According to r2SCAN+rVV10, an interstitial hydrogen atom (H_{i}) in Sc4As3Te (space group #221) (remark: in a cell of 8 atoms) has a binding energy of a single interstitial H atom of -0.80 eV and a volume occupied by a single inserted H atom of 3.6 Å³.
According to DFT (r2SCAN), an interstitial hydrogen atom (H_{i}) in nickel gallium silicide Ni2GaSi3 (space group #224) (remark: in a cell of 12 atoms) has a binding energy of a single interstitial H atom of -1.46 eV and a volume occupied by a single inserted H atom of 4.1 Å³.
At the DFT (r2SCAN) level, an interstitial hydrogen atom (H_{i}) in Mo7TaGe4Si12 (space group #139) shows a binding energy of a single interstitial H atom of -0.86 eV, a volume occupied by a single inserted H atom of 2.9 Å³ and a change in total magnetic moment of the cell on adding one H atom of 0.00 μ_B.
According to DFT (r2SCAN), an interstitial hydrogen atom (H_{i}) in manganese iron germanide Mn2Fe3Ge3 (space group #63) has a binding energy of a single interstitial H atom of -0.14 eV, a volume occupied by a single inserted H atom of -2.5 Å³, a change in total magnetic moment of the cell on adding one H atom of -1.13 μ_B and a loss of net moment upon insertion of a single hydrogen atom of 1.13 μ_B.
According to DFT (r2SCAN), an interstitial hydrogen atom (H_{i}) in iridium silicide Ir5Si3 (space group #55) has a binding energy of a single interstitial H atom of -0.87 eV, a volume occupied by a single inserted H atom of 6.3 Å³ and a change in total magnetic moment of the cell on adding one H atom of 0.00 μ_B.
At the DFT (r2SCAN) level, an interstitial hydrogen atom (H_{i}) in Sc3La3Sr3Ge2SiO18 (space group #143) shows a binding energy of a single interstitial H atom of -3.12 eV, a volume occupied by a single inserted H atom of 4.2 Å³ and a change in total magnetic moment of the cell on adding one H atom of 1 μ_B.
At the DFT (r2SCAN) level, an interstitial hydrogen atom (H_{i}) in Zn8Pd24RhY6Ba6 (space group #221) shows a binding energy of a single interstitial H atom of 1.18 eV, a volume occupied by a single inserted H atom of -5.3 Å³ and a change in total magnetic moment of the cell on adding one H atom of 0.00 μ_B.
At the DFT (r2SCAN) level, an interstitial hydrogen atom (H_{i}) in intermetallic Co3NiRh4Ga8 (space group #221) shows a binding energy of a single interstitial H atom of -0.97 eV, a volume occupied by a single inserted H atom of 4.5 Å³ and a change in total magnetic moment of the cell on adding one H atom of 0.15 μ_B.
According to DFT (r2SCAN), an interstitial hydrogen atom (H_{i}) in intermetallic Zr2Ti5Al13 (space group #123) has a binding energy of a single interstitial H atom of 1.02 eV, a volume occupied by a single inserted H atom of 0.1 Å³ and a change in total magnetic moment of the cell on adding one H atom of 0.12 μ_B.
According to DFT (r2SCAN), an interstitial hydrogen atom (H_{i}) in intermetallic PtCu2Be8Zn (space group #160) (remark: in a cell of 36 atoms) has a binding energy of a single interstitial H atom of -0.89 eV and a volume occupied by a single inserted H atom of 4.2 Å³.
According to DFT (r2SCAN), an interstitial hydrogen atom (H_{i}) in Rh6ScSiAs3 (space group #187) has a binding energy of a single interstitial H atom of -0.47 eV, a volume occupied by a single inserted H atom of 3.1 Å³ and a change in total magnetic moment of the cell on adding one H atom of 0.00 μ_B.
At the DFT (r2SCAN) level, an interstitial hydrogen atom (H_{i}) in barium palladium boride Ba12Pd23B (space group #156) shows a binding energy of a single interstitial H atom of 0.72 eV, a volume occupied by a single inserted H atom of 0.8 Å³ and a change in total magnetic moment of the cell on adding one H atom of 0.00 μ_B.